DFT results

Formula; Symmetry; Theory; Energy separation to the next valence band of the same spin [eV]
rhombohedral Zn3FeInO6; R3m, no. 160; r2SCAN+U; 0.00